DFT results

crystal, symmetry, theory, result
triclinic intermetallic Sc13Al2, "P-1, triclinic", r2SCAN, "electrons per atom (filled shells, Sc 3d) 1.9; band centre from the Fermi level (filled shells, Sc 3d) -0.88 eV; electrons per atom (filled shells, Al 3p) 2.8; band centre from the Fermi level (filled shells, Al 3p) -1.91 eV"
RbK2CdF5, Immm, r2SCAN, "electrons per atom (filled shells, Rb 4p) 6.0; band centre from the valence band top (filled shells, Rb 4p) -8.39 eV; electrons per atom (filled shells, K 3p) 6.0; band centre from the valence band top (filled shells, K 3p) -10.55 eV; electrons per atom (filled shells, Cd 4d) 9.9; band centre from the valence band top (filled shells, Cd 4d) -4.97 eV"
triclinic F14O10Re4Xe3, "P-1, triclinic", r2SCAN+rVV10, "electrons per atom (filled shells, Re 5d) 3.7; band centre from the valence band top (filled shells, Re 5d) -5.75 eV; electrons per atom (filled shells, Xe 5p) 4.7; band centre from the valence band top (filled shells, Xe 5p) -2.89 eV; electrons per atom (filled shells, O 2p) 4.5; band centre from the valence band top (filled shells, O 2p) -3.00 eV"
La2YbRhO6, P21/c, r2SCAN, "electrons per atom (filled shells, La 5d) 1.1; band centre from the valence band top (filled shells, La 5d) -3.79 eV; electrons per atom (filled shells, La 4f) 0.2; band centre from the valence band top (filled shells, La 4f) -2.75 eV; electrons per atom (filled shells, Yb 5d) 1.2; band centre from the valence band top (filled shells, Yb 5d) -3.86 eV"
YFe3Ga2, P6/mmm, r2SCAN, "electrons per atom (filled shells, Ga 4p) 2.5; band centre from the Fermi level (filled shells, Ga 4p) -3.18 eV"
orthorhombic barium ytterbium cobalt oxide (BaYbCo4O7), "Pna21, orthorhombic", r2SCAN+U, "electrons per atom (filled shells, Ba 5p) 5.9; band centre from the valence band top (filled shells, Ba 5p) -11.99 eV; electrons per atom (filled shells, Yb 5d) 1.2; band centre from the valence band top (filled shells, Yb 5d) -3.71 eV; electrons per atom (filled shells, Yb 4f) 13.1; band centre from the valence band top (filled shells, Yb 4f) -1.52 eV"
rhombohedral Sc2O3 (scandium sesquioxide), "R-3c, rhombohedral", r2SCAN, "electrons per atom (filled shells, Sc 3d) 1.2; band centre from the valence band top (filled shells, Sc 3d) -2.11 eV; electrons per atom (filled shells, O 2p) 5.0; band centre from the valence band top (filled shells, O 2p) -1.56 eV"
C15H10BrClO2S, P-1, r2SCAN+rVV10, "electrons per atom (filled shells, C 2p) 2.7; band centre from the valence band top (filled shells, C 2p) -4.82 eV; electrons per atom (filled shells, H 1s) 0.7; band centre from the valence band top (filled shells, H 1s) -5.66 eV; electrons per atom (filled shells, O 2p) 4.5; band centre from the valence band top (filled shells, O 2p) -3.96 eV"
hexagonal intermetallic EuPdIn, "P-62m, hexagonal", r2SCAN, "electrons per atom (filled shells, Eu 5d) 1.6; band centre from the Fermi level (filled shells, Eu 5d) -2.56 eV; electrons per atom (filled shells, Eu 4f) 6.8; band centre from the Fermi level (filled shells, Eu 4f) -0.36 eV; electrons per atom (filled shells, Pd 4d) 9.3; band centre from the Fermi level (filled shells, Pd 4d) -3.06 eV"
rhombohedral intermetallic Au6GaSn, "R-3, rhombohedral", r2SCAN, "electrons per atom (filled shells, Sn 5s) 1.7; band centre from the Fermi level (filled shells, Sn 5s) -7.61 eV; electrons per atom (filled shells, Sn 5p) 2.8; band centre from the Fermi level (filled shells, Sn 5p) -4.36 eV"
tetragonal intermetallic Hf8MnPd3, "P4/mmm, tetragonal", r2SCAN, "electrons per atom (filled shells, Hf 5d) 3.0; band centre from the Fermi level (filled shells, Hf 5d) -1.81 eV; electrons per atom (filled shells, Mn 3d) 5.5; band centre from the Fermi level (filled shells, Mn 3d) -2.91 eV; electrons per atom (filled shells, Pd 4d) 9.2; band centre from the Fermi level (filled shells, Pd 4d) -3.94 eV"
orthorhombic lanthanum copper silicide (LaCu4Si2), "Cmmm, orthorhombic", r2SCAN, "electrons per atom (filled shells, Si 3p) 3.2; band centre from the Fermi level (filled shells, Si 3p) -3.52 eV"